According to TM, HfTa₂Se₆ in C2/m, #12 has a computed band gap of 0.00 eV.
According to SevenNet-l3i5 (machine-learned potential), the (11-20) surface of GdPtP in P-6m2 (6.2 Å film) has a surface energy of 1.26 J/m2.
According to HSE06+D3, TeP₂O₆F₂ in P3̄, #147 has a lattice constant a of 5.213 Å, a density of 3.350 g/cm³, a mean distance to the nearest neighbour of 1.574 Å and a mean distance from F to its nearest neighbour of 1.540 Å.
According to DFT (LDA), the (10-10) surface of YCuIn in P-62m (12.9 Å film) has a work function of 3.57 eV.
At the DFT-PBEsol level, ordered Mg₀.₅Hg₀.₅Se in C2/c, #15 shows a mean electron effective mass of 0.26 m_e.
At the hybrid DFT (HSE06) level, a vanadium substitutional on chromium in scheelite-type strontium chromate (1 in 4) shows a lattice constant a of 5.223 Å, a lattice constant c of 12.36 Å, a mean distance from the doped site to its 4 nearest neighbours of 1.698 Å and a change in volume per atom of 0.856 %.
According to DFT (LDA), ordered In₀.₄Al₀.₆P₀.₈Sb₀.₂ (112̄0) in R3m, #160 (8.2 Å film) has an ionization energy of 5.17 eV.
At the DFT-PBEsol level, SmNi₂Si₂ (100) in I4/mmm, #139 (4.0 Å film) shows a work function of 3.91 eV.